Computed values

Formula  Space group  Case  Theory  Remark  Result
amorphous In-Ga-O with In:Ga = 1:5  -  O atom (bonded to 1 In and 2 Ga; 3.29 Å from the defect) at an O vacancy holding one H (charge +1; as H on metal; the missing O was bonded to 1 In and 2 Ga; nearest metals Ga at 1.7 Å, Ga at 1.8 Å, In at 2.6 Å, Ga at 3.3 Å and In at 3.7 Å)  LAK on r²SCAN geometries  such values missed their lab check; a learned potential made the glass  C_Q(¹⁷O) 5.69 MHz
ZrSi2  Cmcm  C49 structure, axes c < a < b, in shear on (010) along [100], other stresses relaxed  r2SCAN  not checked against measurements  engineering shear strain γm corresponding to the stress maximum 19.2 %
As_Al defect near the Al2O3/In0.5Ga0.5As(001) interface with cation termination  -  3.2 Å into the amorphous Al2O3 from interface 1, the upper cation-terminated (001) face of In0.5Ga0.5As against Al2O3, at a site bonded to 4 O  HSE06  one site in one model; this method missed its lab check  Fermi contact coupling of 17O at the atom carrying the most spin, charge state +1 -182.7 MHz
hydroxylated α-cristobalite SiO2(101) (single silanols, 4.9 OH/nm²)  -  O atom (in C4H10GaO3; bonded to 2 O) of the adsorbed product of the step O-GaEt2* + O3 → O-GaEt(CH2CH2-OOOH)* (earlier: GaEt3 binds at O-H and loses Et as C2H6), at a coverage of 0.61/nm²  r²SCAN ΔSCF on r²SCAN+rVV10 geometries  its lab check passed, but had no case like this; the product may have lower forms  initial-state term of ΔEB(O 1s) relative to the substrate line 2.96 eV
diamond-cubic Ge  Fd-3m  V_Ge-As_Ge pair, expt. lattice, Q = 0, spin state S = 1/2, point symmetry ≈ Cs  DD-PBE0 on HSE06 geometries  probably depends on the cell's size; sensitive to the k-mesh  total spin population on the As atoms 0.01 electrons; total spin population on the Ge atoms 0.99 electrons
substitutional Ta at the Ti site 2.8 Å below the Si/Ti-terminated C54-TiSi2(131) surface  -  c > b > a cell setting  BEEF-vdW on rescaled rev-vdW-DF2 geometries  the same calculation in rev-vdW-DF2 missed its lab check on pure metals  reaction energy ΔE for host + Ta(s) → Ta-substituted host + Ti(s) 0.17 eV; segregation energy E_seg with respect to the same type of site at a depth of 4.6 Å (negative if this site is favoured) 0.00 eV
Al3Zr  I4/mmm  free-standing 0.62 nm diameter [100] nanowire, D023 structure, 7 atoms per repeat, as Al5Zr2  PBEsol on rescaled r²SCAN geometries  this method missed its lab check on elements' work functions  workfunction ϕ 3.97 eV
pair of neutral Lu and Hg atoms in vacuum  -  pair energy minus the sum of the isolated-atom energies, lowest state found  scalar-relativistic ωB97M-V  not checked against measurements  interatomic potential at 1.6 Å 25.31 eV; interatomic potential at 1.8 Å 11.81 eV; interatomic potential at 2 Å 5.430 eV; interatomic potential at 2.2 Å 2.313 eV; interatomic potential at 2.4 Å 0.799 eV; interatomic potential at 2.6 Å 0.105 eV
anatase TiO2 with 1 Zn for Ti and 1 interstitial Zn in 16 formula units  -  lowest arrangement found, stress-free, space group Pm, the ideal anatase cell's axes a ≤ b  PBEsol  the same calculation in PBEsol on the r2SCAN+rVV10 structure missed its lab check; functionals give different space groups  aa component of the electronic dielectric tensor 6.72; ε^∞_bb 6.51; high-frequency relative permittivity parallel to the c axis 6.07
phosphorus impurity at a Σ13 (320)/[001] symmetric tilt grain boundary in face-centered cubic copper  -  taking the place of copper atoms, 4.34 solute atoms per square nanometre  r²SCAN + Landauer transport  this method missed its lab check on pure metals' clean boundaries; the solute changed the boundary's structure; may not be converged  ΔγGB (specific resistance change from the clean GB) 0.413 fΩ m²; Sharvin-corrected specific resistance 0.531 fΩ m²; ⟨R⟩, average electron reflection probability 38.2 %; area-normalised Landauer conductance, G/A 0.7197 ×10¹⁵ S/m²
gas-phase proton-transfer reaction MoF6 + HBr → MoBrF5 + HF  -  -  transition-state theory with Eckart tunneling on ωB97M-V//ωB97X-D3(BJ)  this method missed its lab check on rates; part of the path wasn't followed, so the barrier may be higher  common logarithm of the high-pressure limiting rate coefficient in cm³ molecule⁻¹ s⁻¹ at 100 °C -26.6; common logarithm of the high-pressure limiting rate coefficient in cm³ molecule⁻¹ s⁻¹ at 200 °C -23.7; common logarithm of the high-pressure limiting rate coefficient in cm³ molecule⁻¹ s⁻¹ at 300 °C -21.7; common logarithm of the high-pressure limiting rate coefficient in cm³ molecule⁻¹ s⁻¹ at 400 °C -20.3
Pt2Si  I4/mmm  freestanding 0.81-nm-thick (112)-oriented thin film, 4-atomic-layer-thick film  PBEsol + non-self-consistent spin-orbit coupling on rescaled r²SCAN geometries  -  DOS at EF 0.390 states/(eV atom)
monoclinic HfO2  -  V_O-N_O pair, on O bonded to 4 Hf at 2.20 Å on average and O bonded to 4 Hf at 2.20 Å on average, magnetization 1 μB per cell at charge 0 and 0 μB per cell at charge -1, not the lowest-energy form at charge 0  HSE06 + one-dimensional multiphonon theory  such values missed their lab check badly, and real capture can be far faster  electron capture cross section by direct multiphonon emission at room temperature for the defect in charge state 0 1.3e-16 cm²; electron capture cross section by direct multiphonon emission at 150 K for the defect in charge state 0 6.5e-17 cm²; electron capture cross section by direct multiphonon emission at 450 K for the defect in charge state 0 2.5e-16 cm²; electron trapping coefficient at room temperature via direct multiphonon emission, trap charge state 0 prior to capture 1.2e-09 cm³/s; thermal activation energy of σn near 300 K, electron capture at q = 0 0.04 eV
m-ZrO2  -  Ir_Zr, charge +1, spin 1, about C1 symmetry, nucleus: O with 1 Ir at 1.98 Å and 3 Zr at 2.22 to 2.39 Å, 1.98 Å from the atom with the most spin  DD-PBE0 on HSE06 geometries  the ground state is unsure  isotropic hyperfine parameter a for ¹⁷O -6.33 MHz; ¹⁷O anisotropic hfi parameter (A∥ − a)/2 6.48 MHz; CQ(¹⁷O) -4.02 MHz; site spin magnetisation (Voronoi-cell integration) 0.144 electrons
wurtzite GaN  P63mc  Ca_Ga, charge +1, spin 1, about Cs symmetry, nucleus: Ga with 4 N at 1.93 to 1.95 Å, 3.4 Å from the atom with the most spin, mean of 2 alike  DD-PBE0 on HSE06 geometries  -  ⁶⁹Ga nuclear quadrupole coupling eQV_zz/h -4.12 MHz; site spin magnetisation (Voronoi-cell integration) -0.002 electrons
aqueous cleavage of the Si-Si bond of Si(OH)-Si across the dimer of a nine-atom cage cut from Si(100) and capped with H (a cluster model of silicon) by F⁻  -  3 additional explicit water molecules, 1 M etchant, associative mechanism  ωB97M-V/SMD//B3LYP-D4  this method missed its lab check  Gibbs free energy of activation ΔG‡ at 25 °C for the greatest climb from the reactants or any previously reached minimum 36.3 kJ/mol; common logarithm of the transition-state theory (TST) rate per bond per second in 1 molar etchant at 25 °C 6.4; log_10 of the per-bond second-order Eyring rate constant (M⁻¹ s⁻¹) at 25 °C in the dilute limit 6.4